PBEsol run on InGaBi2, (110)-oriented film, about 13 Å thick (on the ordered crystal's own axes), with P for the outermost Bi finished: nearest-neighbor distance averaged over all atoms = 2.743 Å, out-of-plane distance between the outermost atoms = 10.36 Å, distance from a substituted site to the nearest host atom in the film = 2.362 Å